DFT results

| Formula | Symmetry | System | Functional | Remark | Energy of formation [eV per atom] | lab value |
|---|---|---|---|---|---|---|
| Zr₆Co₄Si₃Ge₃ | Amm2 | - | r²SCAN+rVV10 | doubtful: it includes the strain energy of another functional's geometry | -0.80 | - |
| VCl₃ | C2/m | - | MS2 | doubtful: it includes the strain energy of another functional's geometry | -1.50 | VCl3 (R-3): formation enthalpy = -580.7 kJ/mol (298 K) |
| Hf₅Mo₄ | P-3m1 | - | r²SCAN+SOC | - | -0.02 | - |
| Mn3Sn | Fm-3m | - | DFT (PBEsol) | not the ground state | 0.25 | - |
| MgPtPd₂ | P4/mmm | - | RPA@r²SCAN | - | -0.54 | - |
| AuFeFBr₃ | P1 | - | r²SCAN+D3(BJ) | - | -0.93 | - |
| TiNiGeSi | Pmn21 | - | DFT-LDA | doubtful: it includes the strain energy of another functional's geometry | -0.48 | - |
| BaSrSTe | R3m | - | r2SCAN meta-GGA | - | -2.23 | - |
| Y₄Sb₃Se | Pmm2 | - | AM05 | doubtful: it includes the strain energy of another functional's geometry | -1.28 | - |
| TaCo₆Ag₅ | Cmmm | - | vdW-DF2 | doubtful: it includes the strain energy of another functional's geometry | 0.42 | - |
| Ag₆Cu | R-3 | - | DFT-LDA | doubtful: it includes the strain energy of another functional's geometry | 0.08 | - |
| SrZn₂Ga₂ | P4/nmm | - | BEEF-vdW | doubtful: it includes the strain energy of another functional's geometry | -0.34 | - |
| ordered Mg₀.₅Hg₀.₅Se | C2/c | - | MACE-MPA-0+D3(BJ) (machine-learned potential) | - | -0.70 | - |
| CS2 | P63/mmc | - | rVV10 | - | 1.63 | - |
| La₂RuTiO₆ | P4/mmm | - | AM05 | doubtful: it includes the strain energy of another functional's geometry | -2.61 | - |
| Cr₃Pd | Pm-3n | - | TM | - | 0.29 | - |
| TaNi₂ | Fd-3m | - | r²SCAN+rVV10 | - | -0.22 | - |
| MgZrPd₂ | P6₃/mmc | - | PET-OMAD-S (machine-learned potential) | - | -0.67 | - |
| C₄H₇N₃Se₂ | P2₁/c | - | DFT-LDA | doubtful: it includes the strain energy of another functional's geometry | -0.06 | - |
| Au₂Ag₃ | R-3m | - | DFT (PBEsol) | - | -0.04 | - |
| ordered Sn₁.₅Si₁.₅Pb | P3m1 | - | r2SCAN meta-GGA | - | 0.27 | - |
| WN | P63/mmc | - | DFT-LDA | doubtful: it includes the strain energy of another functional's geometry | -0.47 | WN (δ, WC-type, P-6m2): formation enthalpy = -24.5 kJ/mol (298 K) |
| Hf₂Ir₂CoNiAl₂ | P-4m2 | - | mBEEF | doubtful: it includes the strain energy of another functional's geometry | -0.93 | - |
| SrPtCu₄ | P-6m2 | - | TM | - | -0.16 | - |
| Li₂TlAsI₆ | R-3 | - | r2SCAN meta-GGA | - | -0.92 | - |
| HfZrSbAs | P3m1 | - | AM05 | doubtful: it includes the strain energy of another functional's geometry | -0.93 | - |
| Ca₂ScPt₇P₃ | I-4m2 | - | HSE06 hybrid DFT | - | -1.20 | - |
| Ti₂Ta₂AgCu₅ | P4mm | - | DFT (PBEsol) | - | 0.03 | - |
| NiSeTe | P2₁3 | - | AM05 | doubtful: it includes the strain energy of another functional's geometry | -0.15 | - |
| CuAgPtNiAl₄ | Pmmm | - | DFT (PBEsol) | - | -0.48 | - |
| Ac₂S₂Te | P-3m1 | - | DFT (PBEsol) | - | -2.05 | - |
| MgAg₂TeSe₄ | Imma | Imma-type order, 62% pairs of dissimilar atoms | HSE06 hybrid DFT | doubtful: it includes the strain energy of another functional's geometry | -0.34 | - |